DFT results

Calculations on MnCoP4 (P21212) with DFT-r2SCAN yield a K_0 of 180 GPa.